SrPdS2O (Cmcm, #63)
functional: r2SCAN+rVV10
formation enthalpy: -1.21 eV per atom

SnVS2Se2 (P-3m1, #164)
functional: rVV10+SOC
DOS near EF (about ±0.2 eV): 0.330 states/eV per atom
largest atomic spin magnetic moment: 1.221 μB
magnitude of the largest atomic orbital magnetic moment: 0.017 μB

CaRh3Ge2 (P6/mmm, #191), -3% uniaxial strain along [0001]
functional: OFR2
atomic volume: 16.7 Å³ per atom

InSbSnTe4, 2D sheet
functional: HSE06@PBE
remark: doubtful
electron affinity: 4.24 eV

DyRu2BP (Cmcm, #63)
functional: HSE
net magnetization: 1.00 μB per atom

Ti2Ta3Si4 (P21/c), on the lattice of Hf2Ta3Si4
functional: r2SCAN+SOC
calculated band gap: 0.00 eV

Li2HgSiSe4 (Ama2, #40)
functional: PBEsol+D3(BJ)
remark: doubtful
hole eff. mass (directional harmonic avg.): 0.718 m₀

ordered PbS0.5Se0.5 (R3m, #160)
functional: DFT-LDA
single-crystal elastic constant C13: 45.84 GPa
single-crystal elastic constant C33: 111.6 GPa
single-crystal elastic constant C44: 32.49 GPa
VRH Poisson's ratio: 0.332

MnO (Cm, #8), at 4 GPa
functional: N12
largest atomic spin magnetic moment: 4.033 μB
experimental value: MnO (Fm-3m) at ambient pressure: ordered moment = 4.79 μB (for Mn)

SrPtNi4 (P-6m2, #187)
functional: PBEsol+SOC
DOS near EF (about ±0.2 eV): 1.328 states/eV per atom
largest atomic spin magnetic moment: 0.363 μB
magnitude of the largest atomic orbital magnetic moment: 0.047 μB

GaCdBi2 (Fm-3m, #225)
functional: AM05
atomic volume: 25.7 Å³ per atom

Al3Co (Immm, #71)
functional: r²SCAN
formation enthalpy: -0.25 eV per atom
experimental value: Al3Co (phase not stated): formation enthalpy = -36.4 kcal/mol (298 K)

Ga4Fe4N (I4/mmm)
functional: MVS
net magnetization: 0.74 μB per atom

MgCd3Zn2O6 (Cm)
functional: MACE-MPA-0 (machine-learned potential)
wavenumber of the lowest-lying optical phonon at the Brillouin zone centre (negative if imaginary): 45.86 1/cm

XeC2O4F2 (P-1, #2), on the lattice of XeN2O4F2
functional: HSE06+D3(BJ)
calculated lowest direct band-gap energy E_dir: 5.531 eV

ScBiS3 (P-1), P-1 order with 58% unlike pairs
functional: GGA-PBEsol
calculated band gap: 1.32 eV

Cd2Ga2Sn3 (P-1, #2)
functional: HSE
DOS near EF (about ±0.4 eV): 0.376 states/eV per atom

Ca2PbCl6 (P-31m, #162)
functional: LAK
calculated band gap: 4.56 eV

CSe2 (Pa-3, #205), at 2 GPa
functional: MS-PBEl
hole eff. mass (directional harmonic avg.): 0.880 m₀

AuAg (R-3m, #166)
functional: HSE
remark: doubtful: it includes the strain energy of another functional's geometry
formation enthalpy: -0.03 eV per atom
experimental value: Ag0.5Au0.5 (alloy, Fm-3m): formation enthalpy = -0.95 kcal/mol (solid solution)

SrMnSb2 (P4/nmm, #129), +0.75% biaxial strain in the (001) plane
functional: SCAN+rVV10
net magnetization: 0.00 μB per atom

TiWRuCo3 (R3m, #160)
functional: GGA-PBEsol
DOS near EF (about ±0.2 eV): 1.553 states/eV per atom
spin polarisation of the electronic states near the Fermi level: -0.30 %

Sr2Si3 (Cmcm), +2.4% biaxial strain in the (001) plane, other dimensions held
functional: r²SCAN
calculated band gap: 0.00 eV

V2RuPt (Cmmm)
functional: GGA-PBEsol
atomic volume: 13.5 Å³ per atom